Relaxed structures from a DFT study of S on O's site next to Si on Hf's site in HfO2 (P21/c); on the O site with 4 Hf at a mean 2.20 Å

They can include metastable forms, forms that only their symmetry keeps from distorting, and reference structures, such as a clean host or a free molecule. Many lattices were held, and may come from another functional. Learned potentials proposed many of the starting structures, and made any amorphous part.

A supercell with the defect (47 Hf, 95 O, 1 S and 1 Si atoms, charge -1, net moment 1 μB), relaxed in HSE06:
144
Lattice="-4.2489 10.3633 -5.2169 4.2489 10.3633 5.2169 11.0918 -5.1816 -5.2374" pbc="T T T"
O 6.025 6.634 -7.802
O 6.693 9.076 -7.728
O 6.464 3.703 -7.587
O 8.499 0.924 -7.083
O 8.573 6.114 -7.14
O 3.313 6.044 -7.02
O 8.501 11.26 -7.046
Hf 5.099 4.991 -6.765
Hf 5.089 10.139 -6.769
Hf 7.288 2.37 -6.305
Hf 2.195 7.561 -6.309
Hf 7.25 7.563 -6.326
O -1.129 8.583 -6.075
O 8.936 -1.615 -6.003
O 3.883 3.49 -5.986
O 9.018 3.505 -6.04
O 3.907 8.644 -6.015
O 9.008 8.656 -6.035
O 10.677 -3.657 -5.583
O 10.846 1.278 -5.356
O 5.737 11.615 -5.354
O 10.88 11.611 -5.359
O 5.739 1.256 -5.346
O 0.631 6.441 -5.33
O 5.73 6.431 -5.275
O 10.868 6.436 -5.342
O 0.627 11.624 -5.334
O 6.216 3.928 -5.054
O 1.118 9.116 -5.095
O 6.217 9.091 -5.128
O 8.069 6.847 -4.489
O 8.059 1.714 -4.418
O 2.926 6.902 -4.406
O -2.154 12.038 -4.408
O 2.933 12.083 -4.423
O 8.024 12.071 -4.433
Hf -0.44 7.965 -4.167
Hf 9.743 7.992 -4.161
Hf 4.661 13.165 -4.156
Hf 9.805 -2.428 -4.141
Hf 4.651 2.814 -4.142
Hf 9.76 2.806 -4.143
Hf 4.646 7.977 -4.137
Hf -0.427 13.199 -4.129
Hf 9.713 13.178 -4.064
Hf 6.891 0.204 -3.7
Hf 11.983 0.22 -3.71
Hf 1.76 5.392 -3.692
Hf 6.864 5.395 -3.689
Hf 11.968 5.417 -3.705
Hf 1.764 10.584 -3.695
Hf 6.858 10.574 -3.714
Hf 11.99 10.591 -3.729
Hf 6.862 15.779 -3.701
Si -2.736 10.766 -3.506
O 8.598 -0.879 -3.407
O 3.462 4.293 -3.383
O 8.584 4.3 -3.411
O 3.476 9.499 -3.419
O 8.557 9.461 -3.418
O -1.487 9.636 -3.413
O 3.489 14.669 -3.434
O 8.519 14.667 -3.394
O 10.381 6.519 -2.751
O 10.409 11.62 -2.759
O 5.32 1.33 -2.732
O 10.428 1.35 -2.741
O 0.207 6.519 -2.735
O 5.295 6.514 -2.705
O 0.22 11.718 -2.709
O 5.306 11.688 -2.748
O 5.279 16.885 -2.733
O 5.794 -1.335 -2.504
O 0.657 3.839 -2.498
O 5.773 3.845 -2.475
O 10.898 3.859 -2.513
O 0.697 9.021 -2.466
O 5.782 9.021 -2.519
O 10.887 9.023 -2.52
O 0.682 14.219 -2.5
O 5.775 14.198 -2.508
O 2.505 0.874 -1.82
O 7.62 0.867 -1.815
O 2.499 6.039 -1.805
O 7.615 6.059 -1.814
O 12.671 6.082 -1.848
O 2.503 11.23 -1.802
O 7.621 11.244 -1.838
O 2.514 16.365 -1.827
Hf 4.219 -0.21 -1.541
Hf -0.917 4.964 -1.513
Hf 4.21 4.95 -1.514
Hf 9.335 4.972 -1.539
Hf -0.798 10.126 -1.454
Hf 9.331 10.144 -1.548
Hf 4.224 10.15 -1.541
Hf -0.9 15.331 -1.518
Hf 4.241 15.324 -1.544
Hf 1.351 17.889 -1.153
Hf 1.285 2.367 -1.107
Hf 6.447 2.365 -1.096
Hf 11.581 2.395 -1.095
Hf 1.343 7.536 -1.08
Hf 6.432 7.557 -1.092
Hf 11.542 7.591 -1.084
Hf 6.459 12.744 -1.093
Hf 1.34 12.752 -1.083
O 3.03 3.464 -0.761
O 8.154 3.46 -0.817
O 13.262 3.503 -0.793
O 3.055 8.637 -0.812
O 8.145 8.645 -0.814
O 3.056 13.822 -0.818
O 4.874 6.431 -0.114
O 9.97 6.451 -0.129
O 4.886 11.623 -0.15
O 5.36 3.92 0.117
O 10.456 3.936 0.097
O 0.254 3.966 0.116
O 0.253 9.103 0.13
O 5.357 9.11 0.076
O 10.444 9.116 0.102
O 0.238 14.275 0.111
O 5.352 14.295 0.108
S 0.456 19.744 0.27
O 2.078 6.901 0.799
O 7.171 6.915 0.801
O 12.28 6.91 0.787
O 2.074 12.088 0.795
O 7.192 12.074 0.78
O 2.12 17.244 0.77
Hf 3.793 7.998 1.076
Hf 8.896 7.993 1.071
Hf 3.79 13.176 1.066
Hf 6.021 5.393 1.513
Hf 6.017 10.57 1.497
O 2.616 4.304 1.814
O 2.593 9.504 1.785
O 7.742 9.505 1.788
O 2.607 14.66 1.812
O 4.472 11.69 2.417
O 4.452 6.506 2.476
O 4.935 9.016 2.647
Hf 3.318 10.234 3.638
